diamond cubic silicon, Se–Au complex (Se_{Si}–Au_{Si}), charge 0, spin 1/2, about Cs symmetry, nucleus: Se with 3 Si at 2.42 Å and 1 Au at 2.76 Å, part of the defect, 2.76 Å from the atom with the most spin by PBEsol on HSE06 geometries (remark: not a gapped ground state in this method; sensitive to the k-mesh; rough, as it's sensitive to the k-mesh; the isotropic part lacks core polarization; in a test radical the isotropic part was over 25% off the all-electron value) => isotropic ⁷⁷Se hyperfine coupling a 73.3 MHz, axial ⁷⁷Se hyperfine coupling b (A∥ = a + 2b) 2.18 MHz
zinc-blende gallium arsenide (F-43m), Se–O complex (Se_{As}–O_{As}), charge +1, spin 1/2, about Cs symmetry, nucleus: Se with 4 Ga at 2.54 to 2.58 Å, part of the defect, 2.58 Å from the atom with the most spin by DD-PBE0 on HSE06 geometries (remark: this charge is never the stable one; the isotropic part lacks core polarization) => isotropic ⁷⁷Se hyperfine coupling a 87.7 MHz, axial ⁷⁷Se hyperfine coupling b (A∥ = a + 2b) 21.4 MHz